{"compound": "LiZn2BO4", "space_group": "Pmc21", "method": "an optimally tuned hybrid with spin-orbit coupling", "computed electronic band gap [eV]": 6.18}
{"compound": "ThOsBN", "space_group": "P4/nmm", "method": "PBEsol", "mean linear thermal expansion coefficient at 300 K (full QHA, PBEsol) [ppm/°C]": 5.9, "fraction of the positive thermal expansion canceled by negative-Grüneisen modes at 300 K (PBEsol) [%]": 0.0, "abs(mean αL) (PBEsol, 300 K) [ppm/°C]": 5.7}
{"compound": "beta-BaCu2S2", "method": "r2SCAN", "computed Eg (direct) [eV]": 0.74, "experiment": "BaCu2S2 (α, Pnma): band gap = 2.3 eV"}
{"compound": "scandium titanium tantalum oxide (Sc3Ti4Ta3O20)", "space_group": "Cmmm", "method": "r2SCAN", "net magnetic moment μ [μB/atom]": 0.00}
{"compound": "NaBa4B3N6", "space_group": "Im-3m", "method": "the Bethe-Salpeter equation (on r²SCAN's bands)", "first bright exciton's total oscillator strength [per nm³]": 1.87, "first bright exciton's oscillator strength in its most strongly absorbed polarisation [per nm³]": 1.9, "BSE-calculated electron–hole binding energy of the lowest-lying spin-singlet exciton [eV]": 0.542, "energy spacing from the lowest singlet (S1) to the first bright excitonic state [meV]": 153}
{"compound": "gallium sulfide (Ga2S3)", "space_group": "R-3m", "method": "r²SCAN+rVV10", "hole effective mass in the heaviest direction [m_0]": 2.86, "splitting between the top two valence bands at the VBM [eV]": 0.59, "smallest vertical gap to the next band up among states near the conduction band edge [eV]": 2.86, "smallest energy separation to the next band among states near the valence band maximum [eV]": 0.06, "mean conduction-band effective mass parallel to the layers [m_0]": 0.24}
{"compound": "mercury cadmium oxide (HgCdO2)", "space_group": "C2/m", "method": "r²SCAN+D4", "electron band mass [m_0]": 0.46}
{"compound": "lithium iron oxide (LiFeO2)", "space_group": "Fd-3m", "method": "r²SCAN+U", "theoretical density [g cm⁻³]": 4.31, "experiment": "LiFeO2 (cubic, Fm-3m): density = 4.368 g/cm³ (single crystal)"}
{"compound": "rhombohedral PbZrO3", "space_group": "R3c", "method": "at 0 K, r²SCAN", "maximum rij^S [pm/V]": 14.13, "maximum clamped electro-optic figure of merit n³r [pm/V]": 175.5, "maximum clamped electro-optic figure of merit n³r/ε (ε along the field) [pm/V]": 4.71}
{"compound": "intermetallic Li7Pd2", "space_group": "P-3m1", "method": "phonons alone in PBEsol, at 300 K", "electron mean free path λ (300 K) [nm]": 11.3}
{"compound": "TbInTa2O8", "space_group": "P2", "method": "r2SCAN", "electronic dielectric constant": 4.40, "frequency of the softest optical mode at the Brillouin-zone center [cm-1]": 79, "highest zone-centre vibrational frequency including the LO shift [cm-1]": 823, "average frequency of the IR-active modes [cm-1]": 145}
{"compound": "ThPo", "space_group": "Pm-3m", "method": "isotropic Eliashberg theory in PBEsol, with spin-orbit coupling", "isotropic Eliashberg Tc with SOC [K]": 0.0}
{"compound": "Ag4PbSeI4", "space_group": "P3m1", "method": "r2SCAN", "formation energy [eV per atom]": -0.35}
{"compound": "intermetallic Os2TiAl", "space_group": "Fm-3m", "method": "r2SCAN", "αV KT (r2SCAN, 300 K) [MPa/K]": 4.68, "magnitude of the mean linear thermal expansivity αL at 300 K, calculated with r²SCAN [ppm/°C]": 6.1}
{"compound": "Na5H(OH)4", "space_group": "Cc", "method": "PBEsol", "net magnetic moment μ [μB/atom]": 0.00}
{"compound": "La(HF2)3", "space_group": "Pm-3", "method": "HSE06", "computed electronic band gap [eV]": 9.43}